Calculated properties

Interstitial N in 4H-SiC (P63mc) (4H polytype, charge -1) was studied in hybrid DFT (HSE06) (remark: from a small supercell, whose images affect the defect strongly), where its on-site spring constant k_min of nitrogen in the most compliant direction equals 6.1 eV/Å², its on-site force constant of N along the intermediate principal axis equals 24.1 eV/Å² and its maximum principal value of the onsite force-constant tensor Φii of the nitrogen atom equals 63.2 eV/Å².